Ru₇Ag in P4/mmm by HSE12 => electronic density of states near the Fermi level (within about 0.2 eV) 0.725 states/eV per atom, modulus of rigidity (Hill average) 158.8 GPa, isotropic Young's modulus in the Voigt–Reuss–Hill (VRH) scheme 400.0 GPa, C11 595.7 GPa, C12 70.65 GPa, C13 193.9 GPa
Al₄InN₂P₃ in R3m, +3% equibiaxial strain in (101̄0) by GGA-PBEsol (remark: without LO-TO splitting) => highest optical phonon frequency at Γ 662 cm^-1
AlGaCuRu in F4̄3m by r²SCAN => formation enthalpy -0.3 eV atom⁻¹
Nb4AsP3 in C2 by r²SCAN (remark: without LO-TO splitting) => highest optical phonon frequency at Γ 391 cm^-1
BaNa₂S₂ in P3̄m1 by GGA-PBEsol => incompressibility 37 GPa
AgZrCd in P6₃/mmc by HSE => incompressibility 92 GPa
VYN₂ in P6₃/mmc by r²SCAN => mean atomic volume 11 Å^3/atom
NbTiLa₂Ge₂ in P4̄m2 by r²SCAN+D3(BJ)+SOC => mean atomic volume 23 Å^3/atom